First-principles data

- chalcopyrite AgAlS<sub>2</sub> (space group I-42d, No. 122), point defect Ir<sub>Ag</sub>, 1/10 substitution: r²SCAN lattice constant a 5.727 Å, lattice constant c 10.18 Å, mean distance from the doped site to its 4 nearest neighbours 2.349 Å, change in volume per atom -1.698 %